First-principles data

AlScO3 (space group R3c, No. 161), Cd-for-Al substitution, 1-in-8 replacement by PET-OMat-S (machine-learned potential) => energy of substitution 6.66 eV
KYC4 (space group C2/m) by PBE => length of lattice vector a 8.305 Å, lattice constant b 3.847 Å, lattice constant c 7.590 Å, crystallographic density Dx 2.662 g cm⁻³, average nearest-neighbor distance 1.764 Å, cell angle beta (conventional cell) 115.1 degrees
Ga3Pt2 (space group P-3m1, No. 164), (0001)-oriented surface, 20.9-Å-thick slab by PBEsol => work function φ 4.49 eV
Ti3Pb (space group P63/mmc) by LDA (remark: doubtful: it includes the strain energy of another functional's geometry) => ΔEf -0.10 eV per atom
YSc3AlN5 (space group Cm) by LDA => cell volume per atom 11.1 Å^3/atom
VTiO4 (space group P-421m, No. 113), (100)-oriented surface, 6.8-Å-thick slab by MACE-MPA-0 (machine-learned potential) => surface energy γ 0.66 J m-2
BeCl2 (space group C2/c, No. 15), O-for-Cl substitution, 1-in-20 replacement by MACE-MPA-0+D3(BJ) (machine-learned potential) => energy of substitution 0.43 eV
Nb2Mo2SSe7 (space group P3m1) by rev-vdW-DF2 => electronic density of states near the Fermi level (within about 0.4 eV) 0.392 states/eV per atom
reidite (ZrSiO4) (space group I41/a), neutral Si-on-Zr antisite, 24-atom cell by HSE06 => theoretical largest energy gap near the Fermi level 4.918 eV, theoretical energy separation between the highest filled and lowest empty states 4.918 eV; vs measured: undoped ZrSiO4 (amorphous): band gap = 6.0 eV
GaP, Cd-for-Ga substitution, 1-in-16 replacement by LDA => theoretical largest energy gap near the Fermi level 1.401 eV, theoretical energy separation between the highest filled and lowest empty states 0.000 eV; vs measured: undoped GaP (zincblende, F-43m): band gap = 2.3 eV (300 K)
InScO3 (space group R3c, No. 161) by PBEsol => length of lattice vector a 5.402 Å, lattice constant c 14.41 Å, crystallographic density Dx 5.682 g cm⁻³, average nearest-neighbor distance 2.070 Å, Sc–neighbour distance averaged over the 6 closest atoms 2.122 Å
Sn4Cu3Au (space group P2/m, No. 10), Al-for-Sn substitution (next to 2 Au and 4 Cu), 1-in-16 replacement by vdW-DF (remark: doubtful: it includes the strain energy of another functional's geometry) => energy of substitution -0.37 eV
InSc5N6 (space group P2/m, No. 10) by r2SCAN+D3(BJ)-ATM => theoretical largest energy gap near the Fermi level 0.906 eV, theoretical energy separation between the highest filled and lowest empty states 0.906 eV
CdPbSSe (space group R3m, No. 160) by PBE => ΔEf -0.52 eV per atom
Pb2SSe (space group P3m1), (11-20) surface, 4.2 Å film by PBEsol => ionization potential 4.80 eV
baddeleyite (ZrO2), (010)-oriented surface, 10.4-Å-thick slab by HSE06@PBE => E_vac − E_CBM 1.29 eV; vs measured: ZrO2 (phase not stated): electron affinity = 2.4 eV
BiSn, (100) film, ~9 Å thick by PBE (remark: doubtful) => electronic density of states near the Fermi level (within about 0.2 eV) 0.509 states/eV per atom
matlockite-type CaHBr, sheet, thickness of 3 layers by PBEsol+D3(BJ) => ionization potential 6.88 eV
matlockite-type BaFI (space group P4/nmm), (100) surface, 13.8 Å film by RPBE (remark: doubtful: it includes the strain energy of another functional's geometry) => surface energy γ 0.17 J m-2
ordered Ge2.5Si1.5C (space group R3m, No. 160) by MACE-MPA-0 (machine-learned potential) => c44 29.64 GPa, polycrystalline Poisson's ratio ν (Hill average) 0.312, theoretical Vickers hardness (Hv, empirical model) 5.059 GPa, polycrystalline longitudinal elastic wave velocity vl 5.261 km s⁻¹, S-wave velocity of the polycrystalline material 2.752 km s⁻¹, Debye characteristic temperature from elastic data 351.7 K
HfZrN2 (space group P4/mmm), Ta substituting for Zr, under -0.8% of biaxial strain in the (001) plane, 1 in 8 by PBEsol => energy of substitution 1.65 eV
AlTaB4 (space group Pmmm, No. 47), Pb-for-Al substitution, 1-in-4 replacement by SCAN => electronic density of states near the Fermi level (within about 0.4 eV) 0.232 states/eV per atom
In4TeSeS2 (space group P3m1) by r2SCAN+D3(BJ)-ATM => hole effective mass (harmonic mean over directions) 0.355 m_e, VRH shear modulus G 14.90 GPa, Hill-averaged Young's modulus 37.53 GPa, c11 70.18 GPa, c12 23.31 GPa, c13 11.35 GPa
VTiTa2Se8 (space group C2/m, No. 12) by r2SCAN => net magnetization 0.22 Bohr magnetons per atom
Sc3GaBAl3N8 (space group Pm, No. 6) by PET-OMat-S (machine-learned potential) => ΔEf -1.18 eV per atom
pyrite-type ZnSe2, As-for-Se substitution, 1-in-16 replacement by PBE+D3(BJ) (remark: doubtful: it includes the strain energy of another functional's geometry) => energy of substitution 0.79 eV
SnTiSrBaO6 (space group Pmmm, No. 47) by PBEsol => cell volume per atom 13.0 Å^3/atom
W2KRbO6 (space group Fm-3m, No. 225) by PET-OMAD-S (machine-learned potential) => VRH shear modulus G 123.5 GPa, Hill-averaged Young's modulus 309.1 GPa, Γ-point frequency of the computational cell's topmost phonon branch 821.6 cm^-1, polycrystalline Poisson's ratio ν (Hill average) 0.251, polycrystalline longitudinal elastic wave velocity vl 6.825 km s⁻¹, S-wave velocity of the polycrystalline material 3.934 km s⁻¹
InKS2 (space group R-3m, No. 166), (11-20)-oriented surface, 7.8-Å-thick slab by LDA (remark: doubtful: it includes the strain energy of another functional's geometry) => surface energy γ 0.45 J m-2
Zr4CN (space group Cmmm) by WC (remark: doubtful: it includes the strain energy of another functional's geometry) => ΔEf -1.10 eV per atom
Ge2Si (space group I-4m2, No. 119), (100)-oriented surface, 6.0 Å film with H-terminated surfaces by PBE => ionization potential 4.70 eV
Al2Co (space group I4/mmm, No. 139) by PET-OMat-S (machine-learned potential) => c11 139.1 GPa, c12 151.1 GPa, c13 113.1 GPa, c33 172.0 GPa, c44 125.0 GPa